Compound, Symmetry, Case, Theory, Computed VBM–CBM gap [eV]
V4CrFe, #123, "biaxial ε∥ = -1%, (001) plane", DFT-LDA, 0.0